DFT results

With HSE06, we obtain for wurtzite GaN with Ca on 8.33% of the cation sites and Si on 8.33% of the cation sites (stress-free, one quasi-random Ga40Ca4Si4N48 cell) (remark: this method missed its lab check) a computed band gap (counting any defect levels) of 2.92 eV.

Calculations on P21/c Hf0.5Zr0.5O2 with 6.25% of the cations replaced by Be, charge-balanced by O vacancies at 3.12% site concentration (stress-free, one quasi-random Hf15Zr15Be2O62 cell) with LDA (remark: not checked against measurements) yield a computed band gap (counting any defect levels) of 3.71 eV.

Calculations on rutile TiO2 with 2 Sc for Ti and 1 W for Ti in 8 formula units (lowest arrangement found, stress-free, space group Imm2) with PBEsol (remark: not checked against measurements) yield a computed band gap of 1.95 eV.

With r2SCAN, we obtain for (Na, Ga)-codoped w-ZnO with Na on 8.33% and Ga on 8.33% of cation sites (stress-free, one quasi-random Zn40Na4Ga4O48 cell) (remark: the same calculation in HSE06 missed its lab check) a computed band gap (counting any defect levels) of 1.05 eV.

Calculations on polar orthorhombic (Pca21) ZrO2 with Sr on 3.12% of the cation sites and compensating vacancies on 1.56% of the O sites (clamped to the polar phase's (001) plane at -1% biaxial strain, in its own lowest orientation, one quasi-random Zr31SrO63 cell) with LDA (remark: not checked against measurements) yield a computed band gap (counting any defect levels) of 3.53 eV.

Calculations on (Mg, Zr) co-doped layered hexagonal AlN with 16.7% Mg and 16.7% Zr on the cation sites, layers held flat (stress-free, one quasi-random Al32Mg8Zr8N48 cell) with r2SCAN (remark: the same calculation in HSE06 missed its lab check) yield a computed band gap (counting any defect levels) of 1.26 eV.

With r2SCAN+rVV10, we obtain for (Zn, Zr)-codoped w-AlN with Zn on 12.5% and Zr on 12.5% of cation sites (stress-free, one quasi-random Al36Zn6Zr6N48 cell) (remark: the same calculation in HSE06 missed its lab check) a computed band gap (counting any defect levels) of 2.03 eV.

Calculations on (Mg, Hf)-codoped w-AlN with Mg on 16.7% and Hf on 16.7% of cation sites ((0001) film at -3% biaxial strain, one quasi-random Al32Mg8Hf8N48 cell) with HSE06 on r2SCAN+rVV10 geometries (remark: this method missed its lab check) yield a computed band gap (counting any defect levels) of 3.29 eV.